Formula; Symmetry; System; Theory; Result
monoclinic CuH2P2O7; No. 15; -; r2SCAN+rVV10; atomic volume 10 Å^3/atom
BaAg2BiSb; P4/nmm; 121Sb Mössbauer spectrum; r2SCAN+rVV10; "isomer shift (IS) at the Sb site relative to InSb 1.19 mm/s; antimony nuclear quadrupole coupling e²Qq -1.88 mm/s; electric field gradient (EFG) V_zz at antimony nuclei 4.29 ×10²¹ V/m²; EFG asymmetry parameter η at the Sb site 0.00"